Calculated properties

CuBC4N4 (P-43m), -4.5% uniaxial strain along [001]; DFT (r2SCAN) (remark: without LO-TO splitting); maximum zone-center phonon frequency (no LO-TO splitting): 2316 cm⁻¹
ZnBeGe2N4 (I-4, no. 82), under 3 GPa pressure; DFT (PBEsol) (remark: without LO-TO splitting); maximum zone-center phonon frequency (no LO-TO splitting): 759 cm⁻¹
PdAu3Zn4 (P4/mmm); DFT (r2SCAN) (remark: without LO-TO splitting); maximum zone-center phonon frequency (no LO-TO splitting): 177 cm⁻¹
Ga2AgZr (P4/mmm, no. 123), under 6 GPa pressure; DFT (PBEsol) (remark: without LO-TO splitting); maximum zone-center phonon frequency (no LO-TO splitting): 244 cm⁻¹
PtAu3 (P4/mmm); PET-OMAD-S (machine-learned potential) (remark: without LO-TO splitting); maximum zone-center phonon frequency (no LO-TO splitting): 164 cm⁻¹
MoWTa2 (Fm-3m, no. 225); PET-MAD-S 1.6 (machine-learned potential) (remark: without LO-TO splitting); maximum zone-center phonon frequency (no LO-TO splitting): 199 cm⁻¹
HgAu2SiSSe3 (Cm, no. 8); DFT (r2SCAN) (remark: without LO-TO splitting); maximum zone-center phonon frequency (no LO-TO splitting): 489 cm⁻¹
cadmium metastannate (P21/m, no. 11), -0.75% [010] uniaxial strain; DFT (PBEsol) (remark: without LO-TO splitting); maximum zone-center phonon frequency (no LO-TO splitting): 654 cm⁻¹
SnCo2Mn (Fm-3m, no. 225), under +3.38% shear between [110] and [001]; PET-OMat-S (machine-learned potential) (remark: without LO-TO splitting); maximum zone-center phonon frequency (no LO-TO splitting): 257 cm⁻¹
Zn3HgSeTe3 (P3m1, no. 156); Stillinger-Weber (force field) (remark: without LO-TO splitting); maximum zone-center phonon frequency (no LO-TO splitting): 302 cm⁻¹
RuLu2LiO6 (P21/c, no. 14), -2.4% [010] uniaxial strain; PET-OMat-S (machine-learned potential) (remark: without LO-TO splitting); maximum zone-center phonon frequency (no LO-TO splitting): 665 cm⁻¹
K2ThGeSeS3 (Pm), on the lattice of K2ThSnSeS3; DFT (r2SCAN) (remark: without LO-TO splitting); maximum zone-center phonon frequency (no LO-TO splitting): 282 cm⁻¹